Computed values

CuCd₂ScTe₄ (space group I4̄2m, #121); GGA-PBEsol; static dielectric constant ε_0 12.6
In₂ScAl₅N₈ (space group Cm, #8); GGA-PBEsol; static dielectric constant ε_0 10.5